Computed values

## Al<sub>2</sub>Se<sub>4</sub>Zn [I-42m]
DFT-PBEsol results
remark: without LO-TO splitting
highest Γ-point phonon frequency: 403 cm^-1

## CSi<sub>4</sub>Sn [Imm2], at p = 12 GPa
HISS results
D(E) averaged from about 0.2 eV below to about 0.2 eV above E<sub>F</sub>: 0.045 states/eV per atom